Simulation summary

formula & space group & functional & result \\
\hline
calcite-type AlBO$_3$ & R-3c & DFT (r2SCAN) & hole polaron level above the VBM 1.91 eV; E$_{ST}$(h⁺) 0.622 eV \\
BaZnO$_2$ & P3$_1$21 & DFT (r2SCAN) & hole polaron level above the VBM 0.78 eV; E$_{ST}$(h⁺) 0.28 eV; depth of the small hole polaron state localised on oxygen 0.78 eV \\
B4 MgSe & - & r2SCAN+rVV10 & hole polaron level above the VBM 0.73 eV; E$_{ST}$(h⁺) 0.02 eV \\
Li$_4$WO$_5$ & I4 & DFT (r2SCAN) & hole polaron level above the VBM 2.65 eV; E$_{ST}$(h⁺) 1.04 eV; depth of the small hole polaron state localised on oxygen 2.65 eV \\
Sc$_6$WO$_{12}$ & R-3 & DFT (r2SCAN) & hole polaron level above the VBM 1.90 eV; E$_{ST}$(h⁺) 0.60 eV; depth of the small hole polaron state localised on oxygen 1.90 eV \\
NaVO2F2 & P21 & r2SCAN+rVV10 & hole polaron level above the VBM 2.07 eV; E$_{ST}$(h⁺) 0.85 eV \\
Pb$_2$SiO$_6$ & C2/c & DFT (r2SCAN) & hole polaron level above the VBM 1.21 eV; E$_{ST}$(h⁺) 0.482 eV \\
Sr2Bi2O5 & P21/m & DFT (r2SCAN) & hole polaron level above the VBM 1.19 eV; E$_{ST}$(h⁺) 0.11 eV \\